DFT results

formula	space group	theory	remark	result
GaBNAs	Pmn21	r²SCAN	-	lattice parameter a 3.293 Å; unit-cell edge length b 5.650 Å; cell parameter along the c axis 5.443 Å; mass per unit volume 5.558 g cm⁻³; mean distance to the closest neighbouring atom 1.796 Å; average distance from As to its 3 nearest neighbors 2.078 Å
CoAgAl2	P4/mmm	PBEsol	doubtful	avg. Fermi velocity vF 5.836 10⁵ m/s